Calculated properties

Calculations on Cd6Te3SSe2 in Cm with r2SCAN meta-GGA yield a calculated Eg of 1.0 eV.
With RPBE, we obtain for Al3PAs2(100) surface in I-4m2 (t_film = 9.9 Å) a calculated Eg of 0.8 eV.
Calculations on ordered Cd0.5Zn0.5Te(11-20) surface in P3m1 (t_film = 6.7 Å) with HSE06 hybrid DFT yield a calculated Eg of 2.7 eV.
Calculations on rock-salt rubidium chloride(001) surface in Fm-3m (t_film = 13.1 Å) with PBE+D3(BJ) yield a calculated Eg of 4.8 eV. When bulk RbCl (Fm-3m) is measured, the band gap is 8.3 eV.